{"formula": "nitrided SiO2 on the polar faces of 4H-SiC", "case": "C atom (bonded to 1 H at 1.11 Å and 3 Si at 1.84 to 1.88 Å; bonded to the added H; 1.1 Å into the 4H-SiC from the interface at the C face (000-1) of 4H-SiC) at interstitial H (charge -1; 2.1 Å into the 4H-SiC from the interface at the C face (000-1) of 4H-SiC) in a stack", "xc": "PBEsol ΔSCF on HSE06 geometries", "remark": "atoms' shifts narrowly missed their lab check; one small model of the interface", "C 1s core-level shift (CLS) referenced to the average binding energy inside the 4H-SiC with the defect absent [eV]": -0.50, "initial-state term of the C 1s XPS chemical shift, measured from the mean peak position within the 4H-SiC of the defect-free model [eV]": -0.79, "final-state contribution to the C 1s core-level shift relative to the mean line inside defect-free 4H-SiC [eV]": 0.29}
{"formula": "gaseous Rh(allyl)(CO)", "case": "name: (allyl)(carbonyl)rhodium", "xc": "G0W0@ωB97X-D3(BJ)//ωB97X-D3(BJ)", "remark": "not checked against measurements", "binding energy of occupied level 7 counted down from the HOMO, degenerate levels counted once [eV]": 13.4, "binding energy of occupied level 8 counted down from the HOMO, degenerate levels counted once [eV]": 13.8, "binding energy of occupied level 9 counted down from the HOMO, degenerate levels counted once [eV]": 15.0, "binding energy of occupied level 10 counted down from the HOMO, degenerate levels counted once [eV]": 15.2, "binding energy of occupied level 11 counted down from the HOMO, degenerate levels counted once [eV]": 16.6, "binding energy of occupied level 12 counted down from the HOMO, degenerate levels counted once [eV]": 18.4}
{"formula": "α-Al2O3", "sg": "R-3c", "case": "interstitial Co, charge 0, spin 1/2, about C1 symmetry, nucleus: Al with 6 O at 1.89 to 1.95 Å, 2.31 Å from the atom with the most spin", "xc": "DFT-HSE06", "remark": "this charge is never the stable one", "²⁷Al quadrupolar coupling constant [MHz]": -3.83, "electric field gradient asymmetry parameter": 0.63, "Voronoi spin population of the atom [electrons]": -0.004, "spin-up minus spin-down s occupation in the atom's PAW sphere [electrons]": -0.001, "p-orbital spin population in the atom's PAW sphere [electrons]": -0.002, "N_d↑ − N_d↓ in the atom's PAW sphere [electrons]": -0.001}
{"formula": "the reaction HI* + F* → HF* + I* on Ru(0001) precovered with 11.8 F per nm²", "case": "1.02 nm² cell", "xc": "harmonic transition-state theory on r2SCAN+rVV10//rev-vdW-DF2", "remark": "the same calculation in rev-vdW-DF2 missed its lab check on clean surfaces' barriers; the barrier may be far too high, as the top wasn't joined to the reactant; a lower path, on which other bonds change too, may exist; no saddle, as the path falls straight to the products", "log10(k_f/s⁻¹) at 200 °C, per site at unit coverages": 9.9, "log10(k_f/s⁻¹) at 300 °C, per site at unit coverages": 10.3, "log10(k_f/s⁻¹) at 400 °C, per site at unit coverages": 10.6}
{"formula": "Si dangling bond back-bonded to two N and one O near the Si4O5N2/Si(001) interface", "case": "1.9 Å into the amorphous Si4O5N2 from interface 1, total charge +1, reaction: Si-H → bare Si + H on a nearby anion", "xc": "HISS", "remark": "one path at one site in one model; not checked against measurements", "E_final (ref. neutral passivated site + h⁺ at the Si VBM) [eV]": 2.48}
{"formula": "adsorbate cyclo[C(CH2CH3)CH2CH2CHCH] on a RuAl(110) slab with Al and Ru both in the terminating layer", "xc": "r2SCAN+rVV10//rev-vdW-DF2", "remark": "the same calculation in rev-vdW-DF2 missed its lab check; the slab's lower magnetic state isn't used", "ΔE_form (ref. CH4(g) and H2(g)) [eV]": 5.29}
{"formula": "bare TiN(100) surface", "case": "C atom (in C2H6N; bonded to 3 H and N; C-N 1.45 Å) of the adsorbed product of the step Hf(NMe2)3* → Hf(NMe2)2* + NMe2* (earlier: Hf(NMe2)4 dissociates at its bond to NMe2), at a coverage of 0.86/nm²", "xc": "r2SCAN+rVV10", "remark": "the program warned about the relaxation's electronic state; the product may have lower forms", "distance from C to its nearest bonded H neighbour [angstrom]": 1.08, "distance from C to its farthest bonded H neighbor [angstrom]": 1.10, "height h above the top non-H atom of the adsorbate-free slab [angstrom]": 2.9}
{"formula": "gas-phase protolysis Cu(iPr-amd) + H2O2 → Cu(OOH) + HiPr-amd", "case": "HiPr-amd: N,N'-diisopropylacetamidine, iPr-amd: N,N'-diisopropylacetamidinate", "xc": "r2SCAN-D4//ωB97X-D3(BJ)", "remark": "the same calculation in ωB97M-V missed its lab check on transition metals' reaction enthalpies", "enthalpy change of the reaction at 298 K [kJ mol⁻¹]": 37.0}
{"formula": "aqueous cleavage of the B-O bond of B(OH)F-OSi(OH)3 (a cluster model of borosilicate glass) by two HF", "case": "1 M pre-complexed etchant, +3 explicit H2O, associative route", "xc": "ωB97M-V/SMD//B3LYP-D4", "remark": "this method missed its lab check; rough, as its top isn't a saddle; a lower path may exist", "gas-phase electronic contribution to the activation free energy at 25 °C [kJ mol⁻¹]": -19.2, "continuum solvation component of the Gibbs free energy barrier at 25 °C [kJ mol⁻¹]": 79.5, "zero-point energy contribution to the Gibbs free energy of activation at 25 °C [kJ mol⁻¹]": -10.9, "thermal enthalpy contribution to the Gibbs free energy of activation at 25 °C [kJ mol⁻¹]": 5.0, "ΔG‡ − ΔH‡ at 25 °C (entropic term, −TΔS‡) [kJ mol⁻¹]": -13.5}
{"formula": "monoclinic HfO2(-111) fluorinated to 18.3 F atoms/nm²", "case": "F atom (bonded to Mo; F-Mo 1.81 Å) of intact adsorbed MoF6, at a coverage of 0.76/nm²", "xc": "HSE06 ΔSCF on r2SCAN+rVV10 geometries", "remark": "its lab check passed, but had no case like this; the surface is metastable, as it has a lower form; a bond of the surface opens; less sure, as electrons probably drifted into a level that the hole pulls down", "F 1s BE (vs. E_vac of the adsorbate-free surface, one-point calibration to experiment) [eV]": 693.74}
{"formula": "amorphous In-Ga-Zn oxide (In:Ga:Zn = 5:1:3)", "case": "O atom (bonded to 3 In and 1 Ga; 3.31 Å from the defect) at interstitial H (charge -1; as H on metal; nearest metals Zn at 1.7 Å, Zn at 1.9 Å, In at 2.3 Å, Ga at 2.4 Å and Zn at 3.1 Å)", "xc": "DFT-r2SCAN", "remark": "not checked against measurements; a learned potential made the glass; usually not the lowest form at this charge; without the cell's charged background, about 0.2 eV higher per unit of positive charge; with the core hole its sign may differ", "initial-state oxygen 1s core-electron binding energy minus its mean value in the film without defects [eV]": 0.57, "defect-induced initial-state shift in the O 1s binding energy of the same atom [eV]": 0.55}
{"formula": "the reactant complex of the gas-phase ligand exchange Rh(Me-amd)(CO)2 + Zn(C2H5)2 → Rh(C2H5)(CO)2 + Zn(Me-amd)(C2H5)", "case": "singlet; Me-amd: N,N'-dimethylacetamidinate", "xc": "ωB97X-D3(BJ)", "Zn–N separation for the bond created by the reaction [angstrom]": 2.36, "MBO(Zn–N) for the bond formed during the reaction": 0.12}
{"formula": "hexagonal La2O3", "sg": "P-3m1", "case": "Si on La's site, net spin 0 μB at charge +1 and 1 μB at charge 0", "xc": "HISS", "remark": "one charge is never the lowest (negative U); depends on the cell's size; from an extrapolated curve; such values missed their lab check", "Franck–Condon shift d_FC in charge state 0, from the geometry of charge state +1 [eV]": 0.95, "mean number of phonons emitted (Huang–Rhys factor) on relaxing in charge state 0 from the charge +1 geometry": 30}
{"formula": "cubic Al3Sc", "sg": "#221", "case": "one extra Sc atom, having replaced one Al by kick-out, that Al pushed off its site", "xc": "PBEsol + dilute-defect thermodynamics", "remark": "not checked against measurements; may not be converged with the cell's size", "effective E_f of the defect in stoichiometric material at low T [eV]": 4.54}
{"formula": "SrO-terminated (001) face of tetragonal SrTiO3, bare to begin with, after each of 2.5 O per nm² is replaced by 2 Cl", "case": "reaction O(surface) + Cl2(g) → 2 Cl(surface) + 1/2 O2(g), 1.21 nm^2 surface supercell", "xc": "rev-vdW-DF2//r2SCAN+rVV10", "remark": "not checked against measurements; a rebuilt layer, which a real surface needn't reach", "average reaction energy from zero to this coverage [eV]": -2.20}
{"formula": "reactant complex of the gas-phase oxidative addition Rh(acac) + Cl2 → Rh(acac)Cl2", "case": "triplet; acac: acetylacetonate", "xc": "r2SCAN-D4//ωB97X-D3(BJ)", "remark": "not checked against measurements; a ground state's spin is unsure", "enthalpy minus the summed enthalpies of the isolated reactants, all at 298 K [kJ mol⁻¹]": -123.2}
{"formula": "gaseous Nb(SH)2", "case": "name: bis(sulfanyl)niobium", "xc": "binary-encounter-Bethe (BEB) theory on G0W0 levels//ωB97X-D3(BJ)", "remark": "not checked against measurements", "peak value of the total electron ionisation cross-section Q_ion [Å²]": 15.1, "electron energy at the peak of the ionisation cross section [eV]": 59}
{"formula": "a free-standing (101) film of 6 cation layers cut from anatase (I41/amd) TiO2", "case": "2×1 cell, bare, doped with 1 Y for Ti and 1 interstitial H per 39 Å² cell, dopants in the middle layers", "xc": "r2SCAN+rVV10", "remark": "not checked against measurements", "site-averaged yttrium effective coordination number": 5.8, "⟨d_bond⟩ of Y [angstrom]": 2.171, "average Bader effective charge of Y [e]": 2.25, "closest Y···H contact distance [angstrom]": 2.75, "average change in the vectors between bonded atoms far from any dopant [angstrom]": 0.02}
{"formula": "the reaction Ir(CO)2* → Ir(CO)* + CO* on Si-terminated IrSi(011) (axes b < a < c) precovered with 15.3 Si per nm²", "case": "1.57 nm² cell", "xc": "optB88-vdW//rev-vdW-DF2", "remark": "the same calculation in rev-vdW-DF2 missed its lab check on clean surfaces' barriers; the barrier may be too high, as the path starts above the reactants' lowest state; the surface itself rearranges; the layer is metastable; the clean surface was searched harder than the layer", "difference in gas-referenced transition-state energy between the covered and clean surfaces (covered − clean) [eV]": -0.66}
{"formula": "cubic AlSb", "case": "H at an interstitial site, q = +1", "xc": "DFT-PBEsol", "nearest-neighbor H–Al distance [angstrom]": 1.78, "nearest-neighbor H–Sb distance [angstrom]": 1.79, "H–Sb distance (2nd to 3rd nearest Sb atoms) [angstrom]": 3.43, "interatomic distance r(H–Sb) to the 4th closest Sb atom [angstrom]": 3.46, "H–Al distance to the 2nd nearest Al atom [angstrom]": 3.47, "hydrogen–aluminum separation for the 3rd to 4th closest neighbouring aluminum atoms [angstrom]": 3.50}
{"formula": "a shorted capacitor of polar (Pca21) Hf0.5Zr0.5O2 (001) between W(110) electrodes", "case": "8 cation planes thick, ordered alloy, bcc W strained to fit the film, abrupt single-domain model, polarization counted from cubic fluorite, with 1/2 O removed and 1/2 F added for each outermost cation at its top interface, at the top electrode", "xc": "RPBE on r2SCAN+rVV10 geometries", "remark": "the same calculation in r2SCAN+rVV10 missed its lab check; includes any change in the interface's bonding", "change in the interfacial barrier E_C − E_F on ferroelectric switching (P away from minus toward the electrode) [eV]": -0.56}
{"formula": "individual W adatom on Ti(0001) at +1.5% (tensile) in-plane biaxial strain", "xc": "DFT-PBEsol", "remark": "functionals disagree on its spin", "energy change on exchange with a surface atom [eV]": -1.463}
{"formula": "Cu diffusion along the Σ13 (510)[001] symmetric tilt grain boundary in fcc Al", "xc": "RPBE", "remark": "the same calculation in r2SCAN missed its lab check", "ΔE_seg (reference: most stable solute site in bulk Al, negative = segregation favored) [eV]": -0.48}
{"formula": "gaseous Ir(SiH3)(CO)3", "case": "name: tricarbonyl(silyl)iridium", "xc": "binary-encounter-Bethe (BEB) theory on G0W0 levels//ωB97X-D3(BJ)", "remark": "not checked against measurements", "total ionisation cross section σ_ion for 10 eV electrons [Å²]": 0.327, "total ionisation cross section σ_ion for 12 eV electrons [Å²]": 1.46, "total ionisation cross section σ_ion for 15 eV electrons [Å²]": 3.70, "total ionisation cross section σ_ion for 20 eV electrons [Å²]": 7.64, "total ionisation cross section σ_ion for 30 eV electrons [Å²]": 13.8, "total ionisation cross section σ_ion for 50 eV electrons [Å²]": 18.8}
{"formula": "SiO2/Si0.75Ge0.25(001) strained to Si", "case": "Si atom (bonded to 3 O at 1.63 to 1.66 Å and 1 Si at 2.56 Å; 1.4 Å from the defect's centre; 3.2 Å into the amorphous SiO2 from the interface) at an O vacancy (charge 0; 2.2 Å into the amorphous SiO2 from the interface) in a stack", "xc": "DFT-HSE06", "remark": "one small model of the interface; the alloy is an ordered stand-in", "net charge on Si from ground-state IAO population analysis [e]": 1.40}
{"formula": "Co(CH2CHCH2)(CO)3(ad) → Co(CH2CHCH)(CO)3(ad) + H(ad) on Co/Si-terminated CoSi(100) precovered with 6.4 × 10¹⁴ Cl atoms/cm²", "case": "cell cross-section 1.56 nm^2", "xc": "RPBE//rev-vdW-DF2", "remark": "the surface itself rearranges; the layer rearranges into a higher form than its reference, and a lower one may exist; the barrier may be too high, as the path starts above the reactants' lowest state; the reactant is unbound in this method, so this means little", "activation energy from the adsorbed reactant [eV]": 0.34}
{"formula": "hydroxylated (-111) face of monoclinic-phase ZrO2 bearing 4.5 bridging OH groups per square nanometer", "case": "O atom (bonded to C and Si, and to Zr of the surface; accepting an H bond from O) of intact adsorbed SiMe3(OEt), at a coverage of 0.75/nm²", "xc": "r2SCAN on r2SCAN+rVV10 geometries", "remark": "a bond of the surface opens", "net Bader charge of the oxygen atom in the ground state [e]": -1.38, "net Bader charge of the core-ionized oxygen atom, core-hole charge included [e]": -0.81, "ΔN_Bader of the adsorbate (core-hole state minus ground state, overestimates charge transfer)": 0.12}
{"formula": "first transition state, in aqueous solution, for Si-C bond cleavage in the low-k SiOCH model cluster Si(OH)3-CH3 by HF", "case": "4 further explicit waters, etchant at 1 mol/L, associative path; at this point: Si-F forms and 2 H transfers", "xc": "ωB97M-V/SMD//B3LYP-D4", "Wiberg bond order between the central Si and the leaving C": 0.78, "IAO charge on the central Si atom [e]": 1.82, "q_IAO(leaving C) [e]": -0.93, "Wiberg index of the developing Si···F bond": 0.39}
{"formula": "CH3N(CH2)CH2* on Al/Cu-terminated θ-CuAl2(101)", "xc": "r2SCAN+rVV10//rev-vdW-DF2", "remark": "the same calculation in rev-vdW-DF2 missed its lab check", "formation energy relative to CH4(g), NH3(g) and H2(g) [eV]": 3.25}
{"formula": "Ge(100)-p(2×2) + 12.5 S/nm², adsorbed on the bare buckled-dimer surface", "case": "1.28 nm^2 surface supercell", "xc": "r2SCAN+rVV10", "remark": "a rebuilt layer, which a real surface needn't reach; this method missed its lab check on level shifts", "surface-modification-induced change in vacuum level relative to the electrostatic potential at the slab center [eV]": 1.09}
{"formula": "adsorbate cyclo[CCHCHCHCHCH] on a Ti5Si3(0001) slab with Si and Ti both in the terminating layer", "xc": "r2SCAN+rVV10//rev-vdW-DF2", "remark": "the same calculation in rev-vdW-DF2 missed its lab check; run without spin, with rev-vdW-DF2's change with spin added; the program warned about an electronic state", "ΔE_form (ref. CH4(g) and H2(g)) [eV]": 5.84}
{"formula": "SiH4 adsorbed on Si-terminated Mo3Si(110) precovered with 7.4 Br per nm²", "case": "cell cross-section 1.35 nm^2", "xc": "rev-vdW-DF2", "remark": "this method missed its lab check on clean surfaces", "E_ads (negative if bound) [eV]": -0.19}